Aurivillius-phase SrBi2Ta2O9 [Cmc21], Ir on Bi's site
functional: r2SCAN with HSE06 band edges
remark: such peaks were too low in GaN
luminescence peak if a centre of charge 0 captures a hole radiatively: 1.27 eV

aqueous [Ti(C6H5O3)(OH)(H2O)3]²⁺ ion, distorted octahedral, singlet, ligand bound by 1 carbonyl O and 1 phenolic O; ligand, in any protonation state: maltolate
functional: B3LYP-D4/C-PCM with no outer waters
maximum harmonic vibrational wavenumber: 3801 1/cm

nitrogen dangling bond with three Ga neighbours plus an added F atom, near the interface of SiO2 grown on the polar faces of Al0.25Ga0.75N, depth 1.1 Å in the Al0.25Ga0.75N, N-polar (000-1) face against SiO2, interface 2
functional: HSE06
remark: one site in one model; the site was built around H, so may be tight; a lower structure may be missing; not checked against measurements
ΔE(passivation) with F2 molecules as the source or sink of atoms, for ε_F at midgap in Al0.25Ga0.75N (negative values exothermic): -1.13 eV
ΔE_r of passivation by HF releasing 1/2 H2 (ΔE_r < 0 exothermic), E_F = midgap of Al0.25Ga0.75N: 1.77 eV

aqueous-phase scission of the tungsten–oxygen bond in WO2(OH)-OWO2OH (a molecular model for WO3) by H2O2 (whose oxygen–oxygen bond stays intact), explicit solvation by 3 further H2O, 1 mol dm⁻³ etchant, mechanism in which the metal first coordinates the new ligand
functional: LC-ωPBE-D3(BJ)/SMD//B3LYP-D4
remark: this method missed its lab check; includes the metal's uptake of water; the metal may hold too few waters; forms with a further bridge, which can be much lower, were left out
G(INT3) − G(separated reactants) at 25 °C with the bond intact and a new non-water group bound to the metal: -52.0 kJ/mol
TS4 Gibbs energy ΔG referenced to the separate reactants at 25 °C (transfer of hydrogen): 3.3 kJ/mol
fourth-intermediate Gibbs energy measured from the separated reactants, with the bond whole and a new group other than water on the metal, 25 °C: -34.8 kJ/mol
G_rel of the 5th TS (W-O bond scission, T = 25 °C, referenced to separated reactants): -11.4 kJ/mol
ΔG of the product complex vs. separated reactants (25 °C): -22.9 kJ/mol

single Mn adatom at a triangular-microfacet step edge (B step) on the (111) face of Pt
functional: transition-state theory on PBEsol
remark: the same calculation in r2SCAN+rVV10 missed its lab check on barriers; only a scale, as the barrier is under 3 kT
Γ_hop per path on the terrace at 400 °C: 1.3e+11 s⁻¹

reaction of TiCl3F with HCl to form TiCl4 and HF in the gas phase
functional: ωB97M-V//ωB97X-D3(BJ)
remark: this method missed its lab check on transition metals' reaction enthalpies
enthalpy of reaction at 298 K: 29.1 kJ/mol
reaction free energy ΔG at 100 °C and 1 bar: 34.5 kJ/mol
reaction free energy ΔG at 200 °C and 1 bar: 36.0 kJ/mol
reaction free energy ΔG at 300 °C and 1 bar: 37.6 kJ/mol
reaction free energy ΔG at 400 °C and 1 bar: 39.1 kJ/mol

a single Mg adatom on bare AlN(10-10)
functional: HSE06+D3(BJ)//r2SCAN+rVV10
remark: the same calculation in r2SCAN+rVV10 missed its lab check on metal adatoms
adsorption energy referenced to the isolated gas-phase atom (negative if bound): -1.557 eV

SiMe2(NMe2)2 adsorbed on fluorinated anatase TiO2(101), with 5.2 terminal F and 5.2 bridging F per nm², associative (non-dissociative) adsorption at 0.86 nm⁻²
functional: r2SCAN+rVV10
remark: the gap nearly closes, so it's sensitive to the cell and method
total Bader charge summed over the adsorbate atoms, net of nuclear charge: 0.68 e
vacuum level shift ΔE_vac due to adsorption: -2.19 eV
absolute value of the Hirshfeld magnetic moment on the adsorbate: 0.63 μB